Computed values

1. aluminum nitride, Y_Al-V_Al pair, total magnetic moment 2 μB for q = -1 and 1 μB for q = -2, metastable configuration at q = -2: DD-r²SCAN (remark: such barriers missed their lab check, and real ones can be far lower) non-radiative electron-capture barrier by Marcus theory, starting from charge state -1 2.38 eV, non-radiative hole-capture barrier by Marcus theory, starting from charge state -2 1.37 eV
2. 4H-SiC (P63mc), interstitial Ni, net spin 1 μB at charge +1 and 0 μB at charge 0: HISS (remark: the carrier changes its orbital on the way; such barriers missed their lab check, and real ones can be far lower) non-radiative hole-capture barrier by Marcus theory, starting from charge state 0 0.21 eV
3. gallium(III) nitride, Pt_Ga, net magnetization 3 μB (q = 0), 2 μB (q = -1): DD-r²SCAN (remark: the carrier changes its orbital on the way; such barriers missed their lab check, and real ones can be far lower) non-radiative electron-capture barrier by Marcus theory, starting from charge state 0 0.09 eV, ΔE_b for hole capture, q = -1 (classical, from potential energy curves along the configuration coordinate) 1.97 eV, non-radiative hole-capture barrier by Marcus theory, starting from charge state -1 1.69 eV
4. monoclinic IGZO (P2/m, no. 10), Al_Ga-V_O pair, ordered-cation cell, O site, neighbours 2 Ga + 2 Zn, d_avg = 1.99 Å, M = 1 μB (q = +1), M = 0 μB (q = 0), metastable at q = +1: DD-r²SCAN (remark: one charge is never the lowest (negative U); the pair isn't bound at some charges; such barriers missed their lab check, and real ones can be far lower) non-radiative electron-capture barrier by Marcus theory, starting from charge state +1 0.00 eV, ΔE_b for hole capture, q = 0 (classical, from potential energy curves along the configuration coordinate) 0.50 eV, non-radiative hole-capture barrier by Marcus theory, starting from charge state 0 0.51 eV